First-principles data

- H/Ge(100)-(2×1) with H-Ge-Ge-H dimers, etch step (*Ge)2(*GeH)GeBr + HBr(g) → (*Ge)(*GeH)GeBr2 + *GeH (HBr breaking the Ge-Ge back bond), in-plane cell area of 1.28 nm²: r2SCAN+rVV10 outward dipole difference per cell, μ_final − μ_initial, between the surfaces after and before the step, with any gaseous product desorbed -0.16 e Å
- HfC (Fm-3m, cubic), interstitial antimony atom (Sbᵢ): RPBE on r2SCAN geometries (remark: not checked against measurements; it pushes an atom of C off its site) solution energy of Sb relative to bulk Sb 9.36 eV